a-InGaZnO4, In atom (bonded to 5 O; to 6 O without the defect; 1.93 Å from the defect) at an O vacancy (charge 0; the missing O was bonded to 1 In, 1 Ga and 1 Zn; nearest metals Zn at 1.6 Å, Ga at 1.9 Å, In at 1.9 Å, Ga at 2.6 Å and Ga at 3.0 Å) by LAK on r2SCAN geometries (remark: such values missed their lab check, which had only other elements; a learned potential made the glass) -> ¹¹⁵In quadrupolar coupling constant C_Q 253 MHz
amorphous In-Ga-Zn oxide (In:Ga:Zn = 4:2:3), In atom (bonded to 5 O at 2.05 to 2.19 Å), defect-free, quenched sample 5 by LAK on r2SCAN geometries (remark: such values missed their lab check, which had only other elements; a learned potential made the glass) -> ¹¹⁵In quadrupolar coupling constant C_Q 183 MHz